Br1 La5 Sb3 in P63/mcm, No. 193 | r2SCAN | plasma frequency 2.3 eV | rms electron speed at EF 0.32 ×10⁶ m/s | N(EF) for both spins 0.61 per eV per atom | dimensionless electron–phonon coupling (EPC) strength λ 0.35 | λtr 0.38 | phonon energy at which the cumulative transport electron-phonon coupling reaches half its total 11 meV
YPt2B in P6222 | r2SCAN | Drude plasma frequency in the a direction 1.3 eV | plasma frequency ωp along c 2.2 eV
Pt3 Te2 in R32, No. 155 | r2SCAN | plasma frequency 3.8 eV | rms electron speed at EF 0.58 ×10⁶ m/s | ħω_ln 11 meV | Allen–Dynes root-mean-square phonon frequency ω2 14 meV | λ⟨(ħω)²⟩ 48 meV² | median phonon energy weighted by α²F(ω)/ω 11 meV
niobium tin carbide MAX phase in P63/mmc, No. 194 | r2SCAN | plasma frequency 5.5 eV | rms electron speed at EF 0.68 ×10⁶ m/s | N(EF) for both spins 0.40 per eV per atom | dimensionless electron–phonon coupling (EPC) strength λ 0.47 | λtr 0.50 | phonon energy at which the cumulative transport electron-phonon coupling reaches half its total 21 meV